{"formula": "single-layer AgBiP₂S₆ with the CuInP₂S₆ structure", "case": "relaxed from a polar start, dipole pointing up", "xc": "r2SCAN+rVV10", "remark": "not checked against measurements; it has no polar well", "d(Bi–S) for 6-fold coordinated Bi [Å]": 2.84, "shortest silver–sulfur distance for 6-coordinate silver [Å]": 2.73, "maximum Ag-S distance for Ag with 6 neighbors [Å]": 2.82}